Computed values

We ran LAK on r2SCAN geometries on an O atom (bonded to 3 In; 2.87 Å from the defect) at an O vacancy holding one H (charge +1; as H on metal; the missing O was bonded to 1 In, 1 Ga and 2 Zn; nearest metals Ga at 1.9 Å, Zn at 2.4 Å, Zn at 2.5 Å, In at 2.8 Å and Ga at 3.3 Å) in melt-quenched amorphous InGaZnO<sub>4</sub> (quench rate 270 K/ps) (remark: such values missed their lab check; a learned potential made the glass) and found that its quadrupole coupling C_Q of ¹⁷O is 3.37 MHz.